DFT results

α-Al₂O₃, tantalum replacing aluminum, neutral charge state, spin magnetic moment 2 μB; HSE06 hybrid DFT; nearest-neighbor Ta–O distance: 2.01 angstrom; d(Ta–O) for the 2nd closest O atom: 2.02 angstrom; d(Ta–O) for the 3rd nearest O atom: 2.07 angstrom; Ta–O distance (4th nearest O atom): 2.09 angstrom; Ta–O distance (5th nearest O atom): 2.12 angstrom; Ta–O distance (6th nearest O atom): 2.13 angstrom